Crystal & Symmetry & System & Method & Remark & Result \\
\hline
Me2AlCl on silicon(100)-(2×1) with one Cl atom on each dimer atom & - & adsorbed without dissociation, 0.85/nm² & r2SCAN+rVV10 & not checked against measurements; at best metastable, as a reacted form is lower in r2SCAN+rVV10 & binding energy relative to ½ (Me2AlCl)2 in the gas phase (negative = more stable than the free molecule) 0.32 eV \\
isolated neutral H–K atom pair & - & lowest electronic state found, positive when K carries the partial positive charge & scalar-relativistic r2SCAN & - & permanent dipole moment (PDM) at R = 0.25 Å -0.38 D; permanent dipole moment (PDM) at R = 0.3 Å 2.26 D; permanent dipole moment (PDM) at R = 0.35 Å 2.74 D; permanent dipole moment (PDM) at R = 0.4 Å 2.95 D; permanent dipole moment (PDM) at R = 0.45 Å 3.00 D; permanent dipole moment (PDM) at R = 0.5 Å 2.93 D \\
amorphous In-Ga-Zn oxide (In:Ga:Zn = 2:1:1) & - & O atom (bonded to 3 In and 1 Ga; 2.75 Å from the defect) at an O vacancy (charge 0; the missing O was bonded to 2 In, 1 Ga and 1 Zn; nearest metals Ga at 1.7 Å, In at 2.0 Å, In at 2.2 Å, Zn at 2.2 Å and Zn at 3.1 Å) & r²SCAN & such values missed their lab check; a learned potential made the glass; it may ionize in a larger cell & C_Q (e²qQ/h) of ¹⁷O -2.09 MHz; EFG asymmetry parameter η 0.47 \\
bare (001) surface of the monoclinic polymorph of HfO2 & - & ordered monolayer of the thiol C6H6S (R-SH → RS* + H*, R = phenyl, H* on a surface anion), coverage 3.79 molecules nm⁻², 2 per surface cell & r2SCAN+rVV10 on rev-vdW-DF2 geometries & not checked against measurements & ΔE_rxn per molecule (vs uncoated surface + gas, negative if favourable) -1.95 eV \\
WC-type TaN & - & F-vacancy pair (F_N–V_N), lowest-energy state along the hop path & r²SCAN & a rival form or path lies close; a doubtful electronic state; not checked against measurements & lowest eigenvalue of the elastic dipole tensor (positive for lattice expansion) 0.2 eV; intermediate eigenvalue of the elastic dipole tensor (positive for lattice expansion) 6.4 eV; elastic dipole tensor, max. principal value (> 0 for expansion) 14.5 eV \\
gas-phase reaction Zr(iPr)Cl3 → ZrHCl3 + propene & - & - & CCSD(T)//PBE0-D3(BJ) & not checked against measurements & reaction enthalpy ΔHr at T = 298 K 125.5 kJ/mol \\
In-Ga-Zn oxide (amorphous, 5:1:3 metal atomic ratio) & - & In atom (bonded to 6 O at 2.08 to 2.43 Å), pristine structure from quench run 2 & r²SCAN & such values missed their lab check, which had only other elements; a learned potential made the glass & indium-115 quadrupolar coupling C_Q -253 MHz; EFG asymmetry parameter η 0.24 \\
aqueous equilibrium [Ag(CN)3]²⁻ + CN⁻ ⇌ [Ag(CN)4]³⁻ & - & ligand, in any protonation state: cyanide & LC-ωPBE-D3(BJ)/SMD//B3LYP-D4 with no outer waters & the same calculation in ωB97M-V/SMD missed its lab check; the method's mean absolute error on like measurements is 8.8 log units & binding constant expressed as log10 K at 25 °C -1.4 \\
amorphous SiO2 structure of typical density obtained via bond-switching moves & - & reaction Si-O + H2O → Si-OH + H-O of one molecule with one Si-O bond, for one 1.63 Å Si–O bond chosen for its low-energy transition state, attacked Si coordinated by 4 O, leaving O by 2 Si, Si–O–Si angle 130° & transition-state theory on r2SCAN+rVV10 & not checked against measurements; the glass is a bond-switching model; no tunnelling or back reaction & log₁₀(k0/s⁻¹) at 25 °C, with the zero-point term absorbed into the prefactor k0 14.7; log10 of the first-order rate constant in s⁻¹ at 400 °C for a molecule adjacent to the bond 8.8; log10(r/s⁻¹) for the per-bond rate r at 400 °C and an equilibrium gas pressure of 1 bar 2.3; log₁₀(k0/s⁻¹) at 400 °C, with the zero-point term absorbed into the prefactor k0 13.6; log10 of the first-order rate constant in s⁻¹ at 900 °C for a molecule adjacent to the bond 10.5; log10(r/s⁻¹) for the per-bond rate r at 900 °C and an equilibrium gas pressure of 1 bar 3.5 \\
the reaction Al(CH3CH(CH3)O)* → Al* + CH3CH(CH3)O* on Al-terminated Al3Ti(110) & - & - & optB88-vdW//rev-vdW-DF2 & this method puts whole depositions too far uphill & reaction energy for separately adsorbed reactants and products -0.09 eV \\
gaseous SiClBr2I⁻ & - & doublet, anion of: dibromochloroiodosilane & ωB97X-D3(BJ) & - & energy of zero-point vibrations 0.116 eV; lowest harmonic vibrational frequency 52 cm^-1; highest vibrational frequency in the harmonic approximation 490 cm^-1 \\
gaseous Ti(NH2)(NMe2)3 & - & - & PBE0-D3(BJ) & - & molecular dipole 0.40 D; E_HOMO -5.87 eV; calculated ε_LUMO − ε_HOMO 5.51 eV; ZPE 706.4 kJ/mol; S° at T = 298 K 564 J/(mol K); harmonic vibrational frequency of the most intense IR band 2967 cm^-1 \\
gas-phase reaction AlEt2Cl + HF → AlEt2F + HCl & - & - & PBE0-D3(BJ) & - & imaginary frequency of the transition state (absolute value) 438 cm^-1; internuclear distance of the partially broken F-H bond in the activated complex 1.274 Å; internuclear distance of the partially broken Al-Cl bond in the activated complex 2.439 Å; interatomic distance between chlorine and hydrogen in the transition state, for the bond that forms 1.461 Å; interatomic distance between aluminum and fluorine in the transition state, for the bond that forms 1.804 Å \\
isolated neutral S–Co atom pair & - & lowest-lying state found, unrestricted orbitals & scalar-relativistic r2SCAN & - & spin-squared expectation value ⟨S²⟩ at 1.8 Å 3.77 \\
low-density amorphous InGaZnO4 (4.75 g/cm³) & - & O atom (bonded to 1 In and 2 Zn; 3.48 Å from the defect) at interstitial H (charge +1; as a hydroxyl; nearest metals In at 2.6 Å, In at 2.6 Å, In at 3.0 Å, Ga at 3.0 Å and Zn at 3.3 Å) & r²SCAN & not checked against measurements; a learned potential made the glass; without the cell's charged background, about 0.2 eV higher per unit of positive charge; with the core hole its sign may differ & ΔEB(O 1s, initial state) with respect to the pristine-film O average -0.53 eV; O 1s BE shift (initial state only, same atom, defective minus pristine) 0.22 eV \\
initially clean α-Al2O3(0001) surface with 2.9 O atoms per nm² each replaced by 2 Br & - & reaction O(surface) + 2 HBr(g) → 2 Br(surface) + H2O(g), surface area of 1.37 nm² per cell & r2SCAN+rVV10 & not checked against measurements; a rebuilt layer, which a real surface needn't reach & ΔEr averaged over coverage from 0 to this value -1.57 eV; coverage-averaged reaction energy, 0.7 nm⁻² → this coverage -1.54 eV \\
CO adsorbed on Co/Si-terminated CoSi(100) precovered with 8.5 SiCl per nm² & - & 1.17 nm² cell & rev-vdW-DF2 & the layer rearranges into a higher form than its reference, and a lower one may exist; the search may have missed a lower arrangement of the layer & nearest-neighbour C_ads–Co_surf distance 1.75 Å; C-O bond length of the adsorbed species 1.15 Å \\
Pca2₁ HfO2 with Gd on 3.12% and Nb on 3.12% of the cation sites & - & zero pressure, one Hf30GdNbO64 SQS & HSE & not checked against measurements & unit-cell dimension a 5.255 Å; b 5.042 Å; lattice constant c 5.071 Å \\
In-Ga-Zn oxide (amorphous, 2:1:2 metal atomic ratio) & - & Zn atom (bonded to 4 O at 1.90 to 2.23 Å), pristine structure from quench run 1 & r²SCAN & such values missed their lab check; a learned potential made the glass & ⁶⁷Zn NMR quadrupolar coupling parameter C_Q 34.7 MHz; EFG asymmetry parameter η 0.43 \\
interstitial C near the interface of SiO2 on the polar faces of 4H-SiC & - & 6.1 Å into the 4H-SiC from interface 2, the C face, (000-1), of 4H-SiC against SiO2, bonded to 1 C + 2 Si at charge +2, bonded to 4 Si at charge -2 & r²SCAN & one site in one model; the same calculation in HSE06 missed its lab check & position of the +1/0 charge transition level relative to the valence-band maximum of 4H-SiC 1.15 eV \\
pristine ruthenium (0001) substrate & - & N atom (bonded to 2 C and Hf) of intact adsorbed Hf(NEtMe)4, adsorbed at a surface density of 0.63 × 10¹⁴ per cm² & PBEsol ΔSCF on r2SCAN+rVV10 geometries & not checked against measurements; the hole is probably overscreened in this small cell; a charge-transfer final state, so the main line may lie higher & core-level N 1s binding-energy shift (relative to N bonded to 2 C and Hf in gaseous Hf(NEtMe)4, after adding the adsorbate-free surface's work function) 0.24 eV \\
aluminum antimonide (AlSb) & F-43m & (111) ISF, 2×10²⁰ e⁻/cm³ in the conduction band & r²SCAN & - & excess volume per unit fault area, ΔV/A 0.027 Å \\
H:Si0.5Ge0.5(100)-(2×1) with both atoms of every dimer singly H-terminated & - & reacted GeCl4 (split into Cl3Ge (on Ge) and Cl (on Si)), adsorbed at a surface density of 0.82 × 10¹⁴ per cm² & r2SCAN on r2SCAN+rVV10 geometries & one random arrangement of the alloy; other products may be lower & adsorbate-induced vacuum level shift relative to the adsorbate-free surface 0.81 eV \\
amorphous Ga-Zn oxide (Ga:Zn = 2:1) & - & O atom (bonded to 1 Ga and 2 Zn at 1.82 to 1.99 Å) (the lower in coupling of 2 such), defect-free, quenched sample 1 & r²SCAN & such values missed their lab check; a learned potential made the glass & C_Q (e²qQ/h) of ¹⁷O -4.08 MHz; EFG asymmetry parameter η 0.86 \\